Simulation summary

| compound | symmetry | case | theory | remark | result |
|---|---|---|---|---|---|
| β-Si3N4 | P63/m | Ir on Si's site, charge +1, no free-carrier scattering, 1e20 defects/cm³ | r²SCAN + T-matrix and Boltzmann transport | this method missed its lab check on dopants that give free carriers; the defect's scattering is probably a little low; this method makes the pure crystal's conductivity far too high | κL (⊥ c, 300 K) 40.1 W/mK; κph(300 K) along c 76.4 W/mK |
| amorphous multicomponent oxide with In, Ga and Zn cations in a mole ratio of 1:3:2 | - | O atom (bonded to 1 In and 2 Ga; 2.90 Å from the defect) at an O vacancy (charge +2; the missing O was bonded to 1 In, 1 Ga and 2 Zn; nearest metals Ga at 1.9 Å, Zn at 2.3 Å, Zn at 2.3 Å, In at 2.8 Å and Zn at 3.4 Å) | r²SCAN | such values missed their lab check; a learned potential made the glass | C_Q(¹⁷O) 5.03 MHz; asymmetry parameter of the nuclear quadrupole interaction 0.57 |
| gas-phase oxidative addition Cu(hfac) + SiH2Cl2 → CuH(SiHCl2)(hfac) | - | hfac: hexafluoroacetylacetonate | ωB97M-V//ωB97X-D3(BJ) | this method missed its lab check on transition metals' reaction enthalpies; a species has a lower, rearranged form; a species is a high-lying triplet, not what would really form | 298 K reaction enthalpy 202.0 kJ/mol; free enthalpy of reaction ΔrG at 100 °C and 1 bar 257.5 kJ/mol; free enthalpy of reaction ΔrG at 200 °C and 1 bar 273.7 kJ/mol; free enthalpy of reaction ΔrG at 300 °C and 1 bar 289.8 kJ/mol; free enthalpy of reaction ΔrG at 400 °C and 1 bar 305.8 kJ/mol |
| (3NH2 + NH3)/AlN(0001) with one adsorbate on each top-layer Al | - | C atom (in CO2; bonded to 2 O, and to N of the surface) of reacted CO2 (turned into CH2NO2 (with NH2 from the slab, on Al)), 1.00 nm⁻² coverage | HSE06 ΔSCF on r²SCAN+rVV10 geometries | not checked against measurements; the slab has an unscreened polarization field; other products may be lower; less sure, as electrons probably drifted into a level that the hole pulls down | EB(C 1s) − EB(C 1s of C bonded to 2 O in gas-phase CO2) -4.20 eV |
| amorphous SiO2 with 4.1 OH/nm² | - | band of the O-H stretch of hydrogen-bonded OH bonded to Ru and Si (one mode per cell) at the reacting site before the step O-H* + O-Ru(EtCp)* → (O)2Ru* + EtCpH (earlier: Ru(EtCp)(dmpd) binds at O-H and loses dmpd as Hdmpd; dmpd = 2,4-dimethylpentadienyl), lateral cell size 1.5 nm² | r²SCAN+rVV10 | such values missed their lab check in r2SCAN+rVV10; one small patch, and a learned potential made the glass; rough for a hydrogen-bonded group | Morse-corrected vibrational frequency 3151 cm-1 |
| adsorbate-free β-phase Mo2N(001) | - | ordered monolayer of the thiol C6H6S (R-SH → RS* + ½ H2, R = phenyl), Γ = 3.69 molecules nm⁻², 2/cell | BEEF-vdW on rev-vdW-DF2 geometries | this kind of calculation missed its lab check; r2SCAN+rVV10's magnetism here may be an artefact; such changes were mostly too negative; a ring has leant over, and binds through its carbons | Φ_coated − Φ_uncoated -0.72 eV |
| In-Zn-O in the amorphous phase (In:Zn at. ratio 1:2) | - | O atom (bonded to 1 In and 3 Zn; 3.13 Å from the defect) at an O vacancy with one H 4.2 Å away (charge -1; as H on metal; the missing O was bonded to 2 In and 2 Zn; the metals nearest to the vacant site are In at 1.6 Å, Zn at 2.0 Å, Zn at 2.5 Å, In at 3.1 Å and Zn at 3.3 Å) | r²SCAN | such values missed their lab check; a learned potential made the glass; it may ionize in a larger cell; metals trap two of the electrons, and in HSE06 such forms are almost never as stable as charge +1 | C_Q(¹⁷O) -2.52 MHz; asymmetry parameter of the nuclear quadrupole interaction 0.13 |
| gaseous TiOI | - | name: iodooxotitanium | G0W0@ωB97X-D3(BJ)//ωB97X-D3(BJ) | not checked against measurements | IE of occupied level 7, numbered from the top with degenerate levels merged 12.1 eV; IE of occupied level 8, numbered from the top with degenerate levels merged 20.2 eV; IE of occupied level 9, numbered from the top with degenerate levels merged 27.1 eV |
| Ti_2 cluster supported on a MoSe2 monolayer | - | most stable structure located, not reacted with the substrate | GGA-PBEsol | the same calculation in r2SCAN+rVV10 missed its lab check | binding energy per atom relative to isolated adatoms (positive = bound) 0.68 eV; E_detach (one atom to an isolated adatom) 1.36 eV; formation energy per atom with respect to bulk metal 2.64 eV; mean adsorption energy per atom relative to free atoms (positive = exothermic) 3.18 eV |
| amorphous multicomponent oxide with In, Ga and Zn cations in a mole ratio of 1:3:6 | - | O atom (bonded to 1 In and 3 Zn; to 1 In and 2 Zn without the defect; 2.60 Å from the defect) at an O vacancy with one H 2.9 Å away (charge -1; as H on metal; the missing O was bonded to 1 Ga and 2 Zn; the metals nearest to the vacant site are Ga at 1.5 Å, Zn at 1.7 Å, Zn at 1.8 Å, Zn at 2.7 Å and Ga at 3.3 Å) | LAK on r²SCAN geometries | such values missed their lab check; a learned potential made the glass; metals trap two of the electrons, and in HSE06 such forms are almost never as stable as charge +1 | C_Q(¹⁷O) 2.18 MHz |
| reaction Hf(CH3O)(MeCp)2(CH3)(NH2)* + H* → Hf(CH3O)(MeCp)2(NH2)* + CH4* on Hf/N-terminated HfN(100) | - | - | rev-vdW-DF2 | this method puts whole depositions too far uphill | energy of reaction with all species adsorbed separately -0.96 eV |
| BH adsorbate on Ir(100) | - | - | rev-vdW-DF2 | - | d(B_ads–Ir_surf), shortest 2.22 Å; d(B–H) in the adsorbate 1.21 Å |
| Ga-Zn-O in the amorphous phase (Ga:Zn at. ratio 5:1) | - | O atom (bonded to 2 Ga and 1 Zn; 3.12 Å from the defect) at an O vacancy (charge 0; the missing O was bonded to 1 Ga and 2 Zn; nearest metals Ga at 1.5 Å, Zn at 1.6 Å, Zn at 2.5 Å, Ga at 3.2 Å and Ga at 3.5 Å) | LAK on r²SCAN geometries | such values missed their lab check; a learned potential made the glass | C_Q(¹⁷O) 4.13 MHz |
| clean (-111)-oriented monoclinic HfO2 surface | - | N atom (bonded to 2 N, and to Hf of the surface) of intact adsorbed benzotriazole, 0.76 nm⁻² coverage | r²SCAN on r²SCAN+rVV10 geometries | at best metastable, as a reacted form is lower; less sure, as electrons probably drifted into a level that the hole pulls down | Bader charge on N in the core-hole state, including the charge of the hole -0.42 e; increase in the adsorbate's Bader electron population with the core hole (an overestimate of the charge transfer) 0.20 |
| gaseous AuMe3(PMe3) | - | name: trimethyl(trimethylphosphine)gold | binary-encounter-Bethe (BEB) theory on G0W0 levels//ωB97X-D3(BJ) | not checked against measurements | total electron-impact ionization cross section Q_ion(10 eV) 0.693 Å²; total electron-impact ionization cross section Q_ion(12 eV) 2.04 Å²; total electron-impact ionization cross section Q_ion(15 eV) 5.62 Å²; total electron-impact ionization cross section Q_ion(20 eV) 12.8 Å²; total electron-impact ionization cross section Q_ion(30 eV) 22.8 Å²; total electron-impact ionization cross section Q_ion(50 eV) 30.2 Å² |
| adsorbate-free Ru(0001) | - | band of the rock of CH3 bonded to Ru and Si (the 3rd highest in wavenumber of 3 such; 2 modes per cell) at the reacting site before the step SiMe3* → SiMe2* + Me* (earlier: SiMe3(NMe2) dissociates at its bond to NMe2), lateral cell size 1.0 nm² | rev-vdW-DF2 | not checked against measurements | infrared intensity per cell for polarization perpendicular to the surface 0.2 km/mol |
| periodic stack of TiO2 and GeO2 (101) layers sharing one rutile lattice | - | 1 + 3 cation layers per period, relaxed at zero stress, P21/c, referred to the ideal rutile unit cell axes | LDA | the same calculation in PBEsol on the r2SCAN+rVV10 structure missed its lab check | high-frequency dielectric constant along a 5.04; b-axis optical permittivity 5.06; ε^∞_cc 5.45 |
| adsorbate-free Al(111) | - | band of the Al-C stretch of CH3 bonded to Al (one mode per cell) at the reacting site after the step SiMe3* → SiMe2* + Me* (earlier: SiMe3(NMe2) dissociates at its bond to NMe2), lateral cell size 1.1 nm² | rev-vdW-DF2 | not checked against measurements; the product may have lower forms | infrared intensity per cell for polarization perpendicular to the surface 2.4 km/mol |
| OH⁻-induced splitting of Hf(OH)3-OHf(OH)3 (HfO2 model cluster) at its Hf–O bond under aqueous conditions | - | 4 more waters included explicitly, 1 mol dm⁻³ etchant, proceeds by hydrolysis | B3LYP-D4/C-PCM | this method missed its lab check; the metal has fewer neighbors than in many solids, so may react far more easily than its film; the metal may hold too few waters; ωB97M-V's barriers on metals are below measured ones; forms with a further bridge, which can be much lower, were left out | free energy difference at 25 °C between the two points that fix the ωB97M-V barrier (upper minus lower) 60.0 kJ/mol |
| NNb | Fm-3m | uniaxial deformation normal to the (111) planes, Poisson effect suppressed | GGA-PBEsol | in r2SCAN the structure is unstable, or nearly so, even before it's strained | true stress at 18% elongation 49.6 GPa; true stress at 21% elongation 54.9 GPa; true stress at 24% elongation 60.3 GPa; true stress at 27% elongation 65.3 GPa; true stress at 30% elongation 70.0 GPa; true stress at 33% elongation 74.1 GPa |
| amorphous multicomponent oxide with In, Ga and Zn cations in a mole ratio of 1:1:2 | - | O atom (bonded to 1 In, 1 Ga and 1 Zn at 1.86 to 2.07 Å), quenched structure 7, no defects | LAK on r²SCAN geometries | such values missed their lab check; a learned potential made the glass | C_Q(¹⁷O) 3.01 MHz |
| In-Zn-O in the amorphous phase (In:Zn at. ratio 1:3) | - | O atom (bonded to 4 Zn; 3.73 Å from the defect) at interstitial H (charge +1; as a hydroxyl; nearest metals Zn at 2.3 Å, Zn at 2.5 Å, In at 2.8 Å, In at 2.8 Å and In at 3.0 Å) | r²SCAN | such values missed their lab check; a learned potential made the glass; includes a lasting rearrangement of the glass | C_Q(¹⁷O) 1.59 MHz; asymmetry parameter of the nuclear quadrupole interaction 0.78 |
| amorphous-phase Ga2O3 | - | Ga atom (neighbours O at 1.83, 1.84 and 1.94 Å; H at 1.54 Å; nearest metal Ga at 2.91 Å; 1.54 Å from the defect) at interstitial H (charge -1; as H on metal; nearest metals Ga at 1.5 Å, Ga at 2.6 Å, Ga at 3.4 Å, Ga at 3.4 Å and Ga at 3.5 Å) | HSE06 on r²SCAN geometries | such values missed their lab check; a learned potential made the glass; usually not the lowest form at this charge | ⁷¹Ga quadrupolar coupling constant C_Q -26.0 MHz; asymmetry parameter of the nuclear quadrupole interaction 0.77 |
| alpha-Al2O3 | R-3c | Zr dopant on an Al site next to a Zr dopant on an Al site, charge -1, spin 1/2, about Ci symmetry, nucleus: Zr with 6 O at 2.07 to 2.23 Å, part of the defect and with the most spin, mean of 2 alike | HSE | - | ∫(ρ↑ − ρ↓) dV over the atom's Voronoi cell 0.334 electrons; s-orbital spin population in the atom's PAW sphere 0.024 electrons; p-projected spin magnetization within the atom's PAW sphere 0.001 electrons; d-orbital spin population in the atom's PAW sphere 0.230 electrons; f component of the site's PAW-sphere spin magnetisation 0.002 electrons |
| BaTiO3 in the perovskite structure with 6 Nd and 6 Al substituting for Ba and Ti, respectively, per 8 f.u. | - | one quasi-random cell, stress-free, space group Ama2, pseudocubic axes a ≤ b ≤ c, single domain at 0 K and fixed strain | r²SCAN+rVV10 with PBEsol's Born charges and ε∞ | this method missed its lab check | smallest principal component of the static permittivity tensor 29.3; middle principal value of the diagonalised static permittivity tensor 32.7; largest principal component of the total (electronic + ionic) static dielectric tensor 36.6 |
| TS1 (InCl2(H2O)-NHIn(OH)2(H2O) + HCl, In–N cleavage, InN cluster model, aq.) | - | 3 further explicit waters, etchant at 1 mol/L, its parts already together, a path on which the metal first binds the new group; at this point: In-Cl forms | ωB97M-V/SMD//B3LYP-D4 | - | In–N(leaving group) Wiberg bond index 0.45; net atomic charge of the indium centre from intrinsic atomic orbitals 1.24 e; charge of the departing N atom in the intrinsic atomic orbital basis -0.99 e; Wiberg bond index of the forming In–Cl bond 0.19 |
| In-Ga-O in the amorphous phase (In:Ga at. ratio 2:1) | - | In atom (bonded to 5 O; to 6 O without the defect; 1.78 Å from the defect) at an O vacancy (charge +2; the missing O was bonded to 3 In; nearest metals In at 1.8 Å, In at 2.1 Å, In at 2.5 Å, In at 3.3 Å and Ga at 3.3 Å) | HSE06 on r²SCAN geometries | such values missed their lab check, which had only other elements; a learned potential made the glass; includes a lasting rearrangement of the glass | QCC C_Q for In-115 120 MHz |
| AuSn | P63/mmc | NiAs-type, (0001)[2-1-10] shear, other stress components relaxed | r²SCAN | not checked against measurements; in r2SCAN an instability sets in before the peak | engineering shear strain γm corresponding to the stress maximum 22.4 % |
| 4H-SiC | P63mc | N on C's site next to a vacancy of C, on the hexagonal site of C and the quasi-cubic site of C, net spin 1 μB at charge 0 and 0 μB at charge -1 | DD-r²SCAN | - | acceptor ionization energy (0/-) 2.26 eV; (0/-) defect level below the bottom of the conduction band 1.24 eV |
| CN4Si2 | Aea2 | Y dopant on a C site | r²SCAN with HSE06 band edges | a charge may not be stable; less sure for a partly filled d or f shell; the host's gap may be too narrow; this method missed its lab check | (2+/+) defect level above the top of the valence band 1.68 eV; (2+/+) defect level below the bottom of the conduction band 4.09 eV; (+/0) defect level above the top of the valence band 1.82 eV; donor ionization energy (+/0) 3.96 eV |
| Al3Sc | Pm-3m | Sc vacancy next to interstitial F | GGA-PBEsol | not checked against measurements | E_f − E_f,min for F sites, Al-rich limit bounded by zero native defect formation energy 0.00 eV; E_f − E_f,min for F sites, Sc-rich limit bounded by zero native defect formation energy 1.96 eV; ΔEf relative to the most stable F site (midpoint chemical potentials) 0.37 eV |
| O-vacancy defect near the interface between HfO2 and Si(001) | - | 1.0 Å into the amorphous HfO2 from interface 2, the lower (001) face of Si against HfO2, total charge +1, reaction: H in the O vacancy → the vacancy + H on a nearby anion | HISS + transition-state theory with a kT/h prefactor | one path at one site in one model; not checked against measurements | common logarithm of the forward rate coefficient in s⁻¹, with zero-point correction, at 125 °C -7.8; common logarithm of the forward rate coefficient in s⁻¹, with zero-point correction, at 400 °C 0.9; log10(k_reverse [s⁻¹]) at 125 °C, incl. ZPE 3.9; log10(k_reverse [s⁻¹]) at 400 °C, incl. ZPE 7.8 |